Computed values

[r²SCAN ΔSCF] Ga2O3 in the amorphous state, Ga atom (neighbours O at 1.85, 1.85, 1.87 and 1.88 Å; nearest metal Ga at 2.85 Å; 2.23 Å from the defect) at an O vacancy (charge +2; the missing O was bonded to 3 Ga; nearest metals Ga at 2.2 Å, Ga at 2.5 Å, Ga at 2.5 Å, Ga at 3.0 Å and Ga at 3.6 Å) (remark: not checked against measurements; a learned potential made the glass; without the cell's charged background, about 0.2 eV higher per unit of positive charge): core-level Ga 2p binding-energy shift (relative to its element's mean in the defect-free film) = 0.66 eV